formula  space group  system  theory  remark  solute-vacancy binding energy (positive if they attract) [eV]
OsAl  Pm-3m  Zr migration by the vacancy mechanism, starting from Zr on Os's site and a vacancy of Os, whose lowest pair has Zr moved to Al's site  RPBE on r2SCAN geometries  not checked against measurements; the host rearranges differently round the pair and the lone vacancy  0.45
IrO2  P42/mnm  La migration by the vacancy mechanism, on Ir's site, paired with a vacancy of Ir  PBEsol on r2SCAN geometries  not checked against measurements; a structure wasn't relaxed in its final electronic state; the host rearranges differently round the pair and the lone vacancy  1.22
cubic Mo3Si  Pm-3n, No. 223  vacancy-assisted ruthenium migration, on the Mo sublattice, in a pair with one Mo vacancy  DFT-r2SCAN  not checked against measurements  0.44
TaN  P-6m2  Bi migration by the vacancy mechanism, on Ta's site, paired with a vacancy of Ta  DFT-r2SCAN  not checked against measurements; a structure wasn't relaxed in its final electronic state  0.90
hexagonal MoC  P-6m2, No. 187  vacancy-assisted indium migration, on the C sublattice, in a pair with one C vacancy  RPBE on r2SCAN geometries  not checked against measurements  0.46
hexagonal NbB2  P6/mmm, No. 191  vacancy-assisted palladium migration, on the Nb sublattice, in a pair with one Nb vacancy  PBEsol on r2SCAN geometries  not checked against measurements  0.10
hexagonal TiB2  P6/mmm, No. 191  vacancy-assisted beryllium migration, on the Ti sublattice, in a pair with one Ti vacancy  optB86b-vdW on r2SCAN geometries  not checked against measurements; may not be converged with the cell's size  -0.01
tetragonal WSi2  I4/mmm, No. 139  vacancy-assisted rhodium migration, on the Si sublattice, in a pair with one Si vacancy  PBEsol on r2SCAN geometries  not checked against measurements; may not be converged with the cell's size  0.26
trigonal Ta2N  P-31m, No. 162  vacancy-assisted germanium migration, on the Ta sublattice, in a pair with one Ta vacancy  PBEsol on r2SCAN geometries  not checked against measurements  0.98
Ni3Si  Pm-3m  Pt migration by the vacancy mechanism, on Ni's site, paired with a vacancy of Ni  RPBE on r2SCAN geometries  not checked against measurements  0.20
HfC  Fm-3m  Mo migration by the vacancy mechanism, on Hf's site, paired with a vacancy of Hf  PBEsol on r2SCAN geometries  not checked against measurements  0.74
cubic AlRu  Pm-3m, No. 221  vacancy-assisted tungsten migration, begun from W on an Ru site and an Ru vacancy, lowest pair configuration with W relocated to an Al site  DFT-r2SCAN  not checked against measurements; the host rearranges differently round the pair and the lone vacancy  0.89